With r2SCAN+rVV10, we obtain for trigonal nickel vanadium selenide (NiV2Se4) (space group #164) a nickel electric field gradient (V_zz) of 1.65 ×10²¹ V/m², a Ni-site field-gradient asymmetry parameter of 0.00, an absolute value of eQV_zz/h at the nickel nucleus of 6.45 MHz, a highest nuclear quadrupole resonance frequency of nickel of 3.22 MHz, a vanadium electric field gradient (V_zz) of 4.54 ×10²¹ V/m² and a V-site field-gradient asymmetry parameter of 0.00. Calculations on HfZrGe2Sb2 (space group P4mm) with r2SCAN yield a hafnium electric field gradient (V_zz) of -5.62 ×10²¹ V/m², a Hf-site field-gradient asymmetry parameter of 0.00, an absolute value of eQV_zz/h at the hafnium nucleus of 458 MHz, a highest nuclear quadrupole resonance frequency of hafnium of 98.1 MHz, a zirconium electric field gradient (V_zz) of -1.31 ×10²¹ V/m² and a Zr-site field-gradient asymmetry parameter of 0.00. Calculations on Hf4InC2Bi (space group P-6m2) with r2SCAN yield an indium electric field gradient (V_zz) of -28.5 ×10²¹ V/m², an In-site field-gradient asymmetry parameter of 0.00, an absolute value of eQV_zz/h at the indium nucleus of 531 MHz, a highest nuclear quadrupole resonance frequency of indium of 88.5 MHz, a carbon electric field gradient (V_zz) of 0.14 ×10²¹ V/m² and a C-site field-gradient asymmetry parameter of 0.00. With r2SCAN, we obtain for rhombohedral intermetallic Mg2Co3Cu (space group #166) a magnesium electric field gradient (V_zz) of -0.27 ×10²¹ V/m², a Mg-site field-gradient asymmetry parameter of 0.00, an absolute value of eQV_zz/h at the magnesium nucleus of 1.28 MHz, a highest nuclear quadrupole resonance frequency of magnesium of 0.384 MHz, a cobalt electric field gradient (V_zz) of -3.96 ×10²¹ V/m² and a Co-site field-gradient asymmetry parameter of 0.78. Calculations on orthorhombic intermetallic La2Sn (space group #62) with r2SCAN yield a tin electric field gradient (V_zz) of -6.44 ×10²¹ V/m² and a Sn-site field-gradient asymmetry parameter of 0.95. Calculations on tetragonal intermetallic Fe2Ni9Sn (space group #123) with r2SCAN yield an iron electric field gradient (V_zz) of -0.01 ×10²¹ V/m², a tin electric field gradient (V_zz) of 2.50 ×10²¹ V/m² and a Sn-site field-gradient asymmetry parameter of 0.00. With r2SCAN+U, we obtain for tetragonal barium copper fluoride (BaCuF4) (space group #140) a barium electric field gradient (V_zz) of 4.93 ×10²¹ V/m², a Ba-site field-gradient asymmetry parameter of 0.00, an absolute value of eQV_zz/h at the barium nucleus of 28.1 MHz, a highest nuclear quadrupole resonance frequency of barium of 14.1 MHz, a copper electric field gradient (V_zz) of -13.8 ×10²¹ V/m² and a Cu-site field-gradient asymmetry parameter of 0.04. With r2SCAN, we obtain for tetragonal hafnium zirconium titanium nitride (Hf2ZrTiN) (space group #123) a hafnium electric field gradient (V_zz) of -31.0 ×10²¹ V/m², a Hf-site field-gradient asymmetry parameter of 0.07, an absolute value of eQV_zz/h at the hafnium nucleus of 2529 MHz, a highest nuclear quadrupole resonance frequency of hafnium of 542 MHz, a zirconium electric field gradient (V_zz) of -11.7 ×10²¹ V/m² and a Zr-site field-gradient asymmetry parameter of 0.00.